## NbCo3Al2 (#123)
GGA-PBEsol results
density of states within about 0.4 eV of the Fermi level: 0.608 states/eV per atom

## Rb2PdCl3I (Amm2)
GGA-PBEsol results
shear modulus (Hill average): 7.04 GPa
Young's modulus (Hill average): 17.67 GPa
Poisson's ratio (Hill average): 0.256
longitudinal speed of sound in a polycrystal: 2.444 km/s
transverse speed of sound in a polycrystal: 1.400 km/s
elastic Debye temperature: 143.3 K

## ZrAgAl (#187)
r²SCAN results
energy of formation: -0.33 eV/atom

## Cd3Zn4O7 (R3m), neutral Zn vacancy (site 3 of 4), 42-atom cell
GAM results
calculated gap between filled and empty levels: 0.000 eV

## CaTlI3 (P21/m), sheet, 1 layer
r2SCAN+rVV10 results
electron affinity: 2.55 eV

## Y3CuGa2Al3 (#189)
MACE-MPA-0 (machine-learned potential) results
elastic constant C44: 67.58 GPa
Poisson's ratio (Hill average): 0.240
longitudinal speed of sound in a polycrystal: 5.274 km/s
transverse speed of sound in a polycrystal: 3.083 km/s
elastic Debye temperature: 374.7 K

## MgLaCuZn (#216), (110)-oriented surface, 9.7-Å-thick slab
vdW-DF results
remark: doubtful: it includes the strain energy of another functional's geometry
surface energy: 1.08 J/m2

## Na4Li4HfSnO8 (#2)
GGA-PBEsol results
mean electron mass: 0.45 m_e